Simulation summary

HISS predicts that Ca2Pd2Au3 (C2/m, No. 12) has a calculated band gap of 0.00 eV.

BEEF-vdW predicts that Ag3AuCu2Ga4 (Amm2, No. 38) has a calculated band gap of 0.00 eV.

WC gives RbInP (C2/m) a calculated band gap of 0.57 eV.

HISS gives a (111) slab of RhIn2 (Fm-3m, No. 225) (14.5 Å thick film) a calculated band gap of 0.00 eV.